DFT results

AlHg7 [Fm-3m, cubic], constrained to the Au7Al lattice / mBEEF (remark: doubtful) / DOS within ~0.2 eV of EF: 0.247 states/eV per atom
ordered Hf1.5Zr1.5TaN [Fmmm, orthorhombic] / r2SCAN / ρ: 11.17 g/cc / average nearest-neighbor distance: 2.409 Å / lattice parameter a: 8.815 Å / cell parameter along the b axis: 8.940 Å / c: 9.048 Å / average distance from the Hf site to its 2 nearest neighbors: 2.207 Å